{"compound": "pristine (010) facet of Pnma NiSi (smallest lattice constant b)", "system": "Co atom (bonded to 5 C and Co) of intact adsorbed dicobalt hexacarbonyl tert-butylacetylene, adsorption density 0.44 nm⁻²", "method": "RPBE ΔSCF on r²SCAN+rVV10 geometries", "remark": "not checked against measurements; the thin slab distorts; the surface is metastable, as it has a lower form; partly dissociated, with a bond stretched by over 18%; a bond of the surface opens; less sure for a transition metal in a compound", "core-level Co 2p3/2 binding-energy shift (relative to Co bonded to 5 C and Co in gaseous CCTBA, after adding the adsorbate-free surface's work function) [eV]": -2.80}
{"compound": "clean Si-Co-Si trilayer-terminated CoSi2(111)", "system": "Co atom (bonded to 4 C and Co) of intact adsorbed Co2(CO)8, adsorption density 0.91 nm⁻²", "method": "RPBE ΔSCF on r²SCAN+rVV10 geometries", "remark": "its lab check passed, but had no case like this; at best metastable, as a reacted form is lower; a charge-transfer final state, so the main line may lie higher; less sure for a transition metal in a compound", "core-level Co 2p3/2 binding-energy shift (relative to the substrate's own line) [eV]": 1.80}
{"compound": "bare monoclinic HfO2(-111)", "system": "Co atom (in C11H10Co2O5; bonded to 5 C and Co) of the adsorbed product of the step CCTBA → CO* + C11H10Co2O5* (CCTBA dissociates at its Co-C bond), coverage 0.76 per nm²", "method": "PBEsol ΔSCF on r²SCAN+rVV10 geometries", "remark": "not checked against measurements; the product may have lower forms; less sure for a transition metal in a compound", "core-level Co 2p3/2 binding-energy shift (relative to Co bonded to 5 C and Co in gaseous CCTBA) [eV]": -0.70}
{"compound": "bare Co(0001)", "system": "surface Co atom (bonded to H and 9 Co, and to N of the adsorbate; 0.2 Å above the adsorbate-free surface's top heavy atom) beside the adsorbed product of the step NH3 → NH2* + H* (NH3 dissociates at a bond to H), coverage 1.19 per nm²", "method": "PBEsol ΔSCF on r²SCAN+rVV10 geometries", "remark": "the product may have lower forms; about the mean of a spin-split line", "core-level Co 2p3/2 binding-energy shift (relative to the substrate's own line) [eV]": -0.09}
{"compound": "clean (111) surface of aluminum", "system": "Co atom (in C11H10Co2O5; bonded to 4 C, and to 3 Al of the surface) of the adsorbed product of the step CCTBA → CO* + C11H10Co2O5* (CCTBA dissociates at its Co-C bond), adsorption density 0.91 nm⁻²", "method": "r²SCAN ΔSCF on r²SCAN+rVV10 geometries", "remark": "not checked against measurements; the product may have lower forms; less sure for a transition metal in a compound", "core-level Co 2p3/2 binding-energy shift (relative to Co bonded to 5 C and Co in gaseous CCTBA, after adding the adsorbate-free surface's work function) [eV]": -3.07, "initial-state part of the Co 2p3/2 shift (relative to Co bonded to 5 C and Co in gaseous CCTBA, after adding the adsorbate-free surface's work function) [eV]": -0.80, "final-state (screening) part of the Co 2p3/2 shift (relative to Co bonded to 5 C and Co in gaseous CCTBA, after adding the adsorbate-free surface's work function) [eV]": -2.27}
{"compound": "clean (110) surface of molybdenum", "system": "Co atom (in C5H5Co; bonded to 5 C, and to 4 Mo of the surface) of the adsorbed product of the step CoCp2 → Co(C5H5)* + C5H5*, adsorption density 0.89 nm⁻²", "method": "r²SCAN ΔSCF on r²SCAN+rVV10 geometries", "remark": "not checked against measurements; the product may have lower forms; less sure for a transition metal in a compound", "core-level Co 2p3/2 binding-energy shift (relative to Co bonded to 7 C in gaseous CoCp(CO)2, after adding the adsorbate-free surface's work function) [eV]": -3.28, "initial-state part of the Co 2p3/2 shift (relative to Co bonded to 7 C in gaseous CoCp(CO)2, after adding the adsorbate-free surface's work function) [eV]": -0.01, "final-state (screening) part of the Co 2p3/2 shift (relative to Co bonded to 7 C in gaseous CoCp(CO)2, after adding the adsorbate-free surface's work function) [eV]": -3.27}